DFT results

- Sr8CaP6 (space group R-3): r²SCAN+rVV10 elastic constant C<sub>11</sub> 75.5 GPa, elastic constant C<sub>12</sub> 37.4 GPa, elastic constant C<sub>13</sub> 32.8 GPa, elastic constant C<sub>33</sub> 40.4 GPa, elastic constant C<sub>44</sub> 33.5 GPa, elastic constant C<sub>14</sub> 0.0 GPa
- Co<sub>2</sub>Al (space group #164): r2SCAN elastic constant C<sub>11</sub> 355 GPa, elastic constant C<sub>12</sub> 106 GPa, elastic constant C<sub>13</sub> 74.8 GPa, elastic constant C<sub>33</sub> 374 GPa, elastic constant C<sub>44</sub> 90.0 GPa, elastic constant C<sub>14</sub> -36.6 GPa
- HfTiZn17 (space group R3m): r2SCAN elastic constant C<sub>11</sub> 190 GPa, elastic constant C<sub>12</sub> 69.2 GPa, elastic constant C<sub>13</sub> 57.6 GPa, elastic constant C<sub>33</sub> 194 GPa, elastic constant C<sub>44</sub> 63.5 GPa, elastic constant C<sub>14</sub> -2.2 GPa
- CsBrF (space group #139): r²SCAN+rVV10 elastic constant C<sub>11</sub> 30.4 GPa, elastic constant C<sub>12</sub> 18.4 GPa, elastic constant C<sub>13</sub> 13.6 GPa, elastic constant C<sub>33</sub> 63.1 GPa, elastic constant C<sub>44</sub> 4.9 GPa, elastic constant C<sub>66</sub> 15.3 GPa
- BaSr2Mn2Si4O14 (space group C2): r²SCAN+U elastic constant C<sub>44</sub> 57.6 GPa, elastic constant C<sub>55</sub> 59.5 GPa, elastic constant C<sub>66</sub> 17.6 GPa, elastic constant C<sub>15</sub> -2.9 GPa, elastic constant C<sub>25</sub> -5.8 GPa, elastic constant C<sub>35</sub> -1.0 GPa
- Fe<sub>2</sub>Ti<sub>3</sub>W(PO<sub>4</sub>)<sub>6</sub> (space group #1): r²SCAN+U elastic constant C<sub>44</sub> 47.7 GPa, elastic constant C<sub>55</sub> 54.3 GPa, elastic constant C<sub>66</sub> 43.9 GPa, elastic constant C<sub>14</sub> -1.1 GPa, elastic constant C<sub>15</sub> -7.3 GPa, elastic constant C<sub>16</sub> -2.1 GPa
- Ca2LaCo4Ga2 (space group C2/m): r2SCAN elastic constant C<sub>44</sub> 33.1 GPa, elastic constant C<sub>55</sub> 20.9 GPa, elastic constant C<sub>66</sub> 21.6 GPa, elastic constant C<sub>15</sub> -9.0 GPa, elastic constant C<sub>25</sub> 7.0 GPa, elastic constant C<sub>35</sub> 18.6 GPa
- Mg<sub>2</sub>ZnMoO<sub>6</sub> (space group #146): r2SCAN elastic constant C<sub>11</sub> 239 GPa, elastic constant C<sub>12</sub> 88.6 GPa, elastic constant C<sub>13</sub> 18.5 GPa, elastic constant C<sub>33</sub> 122 GPa, elastic constant C<sub>44</sub> 40.0 GPa, elastic constant C<sub>14</sub> 16.4 GPa
- VMoO5 (space group Cm): r²SCAN+U elastic constant C<sub>11</sub> 165 GPa, elastic constant C<sub>12</sub> 76.5 GPa, elastic constant C<sub>13</sub> 52.1 GPa, elastic constant C<sub>22</sub> 334 GPa, elastic constant C<sub>23</sub> 37.5 GPa, elastic constant C<sub>33</sub> 112 GPa
- C12H10Ho2O16 (space group P-1): r²SCAN+rVV10 elastic constant C<sub>11</sub> 58.3 GPa, elastic constant C<sub>12</sub> 46.2 GPa, elastic constant C<sub>13</sub> 35.3 GPa, elastic constant C<sub>22</sub> 104 GPa, elastic constant C<sub>23</sub> 60.8 GPa, elastic constant C<sub>33</sub> 122 GPa
- SrNH (space group Pnma): r2SCAN elastic constant C<sub>44</sub> 27.1 GPa, elastic constant C<sub>55</sub> 39.8 GPa, elastic constant C<sub>66</sub> 47.8 GPa
- Ba6Au5 (space group Immm): r2SCAN elastic constant C<sub>44</sub> 9.5 GPa, elastic constant C<sub>55</sub> 18.2 GPa, elastic constant C<sub>66</sub> 9.6 GPa